First-principles data

1. amorphous InGaZnO_x (In/Ga/Zn molar ratio 1/3/2), 96 O atoms, no defects, quench #2: HSE06 on r2SCAN geometries (remark: such values missed their lab check; a learned potential made the glass) mean size of the quadrupole coupling C_Q of ¹⁷O (over all) 4.43 MHz, mean size of the quadrupole coupling C_Q of ¹⁷O (over the 67 bonded to 3 metals) 5.11 MHz, mean size of the quadrupole coupling C_Q of ¹⁷O (over the 29 bonded to 4 metals) 2.87 MHz
2. InGaZnO$_4$ quenched into the amorphous state at 270 K ps⁻¹, Ga atom (bonded to 4 O; to 5 O without the defect; 3.90 Å from the defect) at an O vacancy (charge +2; the missing O was bonded to 1 In, 1 Ga and 1 Zn; nearest metals Zn at 1.7 Å, In at 2.1 Å, Ga at 2.9 Å, Zn at 3.2 Å and Zn at 3.5 Å): r²SCAN (remark: such values missed their lab check; a learned potential made the glass; includes a lasting rearrangement of the glass; the sign means little, as η is near 1) quadrupole coupling C_Q of ⁷¹Ga 23.9 MHz, field-gradient asymmetry η 0.92
3. AlI$_3$ adsorbed on hydroxylated α-Al$_2$O$_3$(0001) with 15.3 × 10¹⁴ bridging OH per cm², intact molecule, surface coverage 0.73 nm^-2: r2SCAN+rVV10 deformation energy of the surface 2.06 eV, deformation energy of the adsorbate 2.74 eV, interaction energy of the deformed adsorbate and surface -7.82 eV, nonlocal dispersion term of the adsorption energy -0.60 eV, zero-point energy change on adsorption 0.02 eV, highest harmonic wavenumber of the adsorbate 475 cm-1
4. barium-doped Hf$_{0.5}$Zr$_{0.5}$O$_2$, monoclinic P21/c polymorph, 3.12% cation-site substitution, 1.56% of O sites vacant as compensation, +3% biaxial strain relative to the polar phase's (001) plane, lowest-energy orientation for this phase, one Zr$_{16}$Hf$_{15}$BaO$_{63}$ SQS cell: HSE06 on r2SCAN+rVV10 geometries (remark: not checked against measurements) calculated band gap (counting any defect levels) 5.34 eV
5. gaseous AlMe2(hfac)⁻, doublet, anion of: (hexafluoroacetylacetonato)dimethylaluminium: ωB97X-D3(BJ) Al-C distance (center to ligand) 1.978 Å, Al-O distance (center to ligand) 1.814 Å, C-Al-C angle 116 degrees, C-Al-O angle 110 degrees, O-Al-O angle 100 degrees
6. amorphous In-Ga-Zn oxide (In:Ga:Zn = 2:1:2), Ga atom (bonded to 5 O at 1.84 to 2.28 Å), defect-free, quenched sample 4: r²SCAN (remark: such values missed their lab check; a learned potential made the glass) quadrupole coupling C_Q of ⁷¹Ga -22.0 MHz, field-gradient asymmetry η 0.83
7. pentatitanium trisilicide (Ti$_5$Si$_3$) (P6$_3$/mcm, no. 193), (10$\bar{1}$1) facet, outer planes as cut: Ti2/Si/Ti/TiSi at depths of 0.0/0.6/0.7/1.0 Å: RPBE//rev-vdW-DF2 (remark: not checked against measurements) surface energy (at mid-range chemical potentials) 2.01 J/m2
8. CNH$_2$(ads) on TiSi$_2$(021) (C49 structure, Si termination, a < c < b): rev-vdW-DF2 shortest bond from adsorbate C to surface Si 1.83 Å, shortest bond from adsorbate C to surface Ti 2.28 Å, shortest bond from adsorbate N to surface Si 1.99 Å, C-N bond length within the adsorbate 1.50 Å, N-H bond length within the adsorbate 1.03 Å
9. reaction CF$_2$Cl$_2$(g) + e⁻ → CFCl$_2$(g) + F⁻(g): CCSD(T)//ωB97X-D3(BJ) (remark: not checked against measurements) thermochemical threshold energy at 0 K 1.56 eV
10. bare (0001)-oriented ruthenium surface, ordered monolayer of the sulfonic acid C18H38O3S (R-SO3H → RSO3* + ½ H2, R = octadecyl), Γ = 3.97 molecules nm⁻², 1/cell: rev-vdW-DF2 (remark: this kind of calculation missed its lab check; such tilts were far too large) tilt of the tails from the surface normal 47 degrees
11. amorphous Ga-Zn oxide (Ga:Zn = 1:5), Zn atom (neighbours O at 1.95, 2.00, 2.05 and 2.07 Å; nearest metal Zn at 2.74 Å; 3.98 Å from the defect) at an O vacancy (charge +1; the missing O was bonded to 4 Zn; nearest metals Zn at 1.8 Å, Zn at 2.1 Å, Zn at 2.3 Å, Zn at 2.5 Å and Zn at 3.4 Å): HSE06 on r2SCAN geometries (remark: a learned potential made the glass; this form is never the stable one in HSE06) net s spin on the atom (in its PAW sphere) 0.003 electrons, net p spin on the atom (in its PAW sphere) 0.002 electrons, net d spin on the atom (in its PAW sphere) 0.001 electrons
12. amorphous oxide of In and Ga in the atomic ratio 2:1, O atom (neighbours Ga at 1.95 Å (which has 5 O), Ga at 2.11 Å (4 O), In at 2.15 Å (5 O), In at 2.22 Å (5 O); 2.49 Å from the defect) at an O vacancy holding two H (charge 0; as two H on metals; the missing O was bonded to 3 In and 1 Ga; nearest metals Ga at 1.9 Å, In at 2.2 Å, In at 2.3 Å, In at 2.5 Å and In at 3.4 Å): HSE06 ΔSCF on r2SCAN geometries (remark: not checked against measurements; a learned potential made the glass) core-level O 1s binding-energy shift (relative to its element's mean in the defect-free film) 0.12 eV
13. the gas-phase reaction Al(N(CH3)2)2(acac) → Al(N(CH3)2)(CH3N)(acac) + CH3, acac: acetylacetonate: CCSD(T)//PBE0-D3(BJ) (remark: not checked against measurements) reaction enthalpy at 298 K 363.0 kJ/mol
14. gallium phosphide (GaP), C$_{\mathrm{P}}$ defect, -1 charge state, 1 × 10²⁰ defects per cm³, excluding phonon scattering by free carriers: r2SCAN + T-matrix and Boltzmann transport (remark: this method missed its lab check on dopants that give free carriers; the defect's scattering is probably a little low) reduction of the lattice thermal conductivity at 300 K 23 %, added thermal resistivity at 300 K 3.0 m K/kW
15. gaseous Ge(OH)(dmamp), name: (1-dimethylamino-2-methyl-2-propoxo)(hydroxo)germanium: B2GP-PLYP-D3(BJ)//ωB97X-D3(BJ) (remark: not checked against measurements; the ion is at best metastable; a dipole-bound anion wouldn't show in this basis) adiabatic electron affinity (the anion is rearranged) -0.40 eV
16. aqueous cleavage of the Ge-O bond of GeH2(GeH3)-OH (a cluster model of germanium) by HF2⁻, 3 additional explicit water molecules, 1 M etchant, associative mechanism: ωB97M-V/C-PCM//B3LYP-D4 (remark: this method missed its lab check; rough, as its top isn't a saddle) Gibbs energy barrier at 25 °C (largest rise from the reactants or any minimum reached first) 65.0 kJ/mol, log10 of the Eyring rate per bond in s⁻¹ (25 °C, 1 mol/L of etchant) 1.4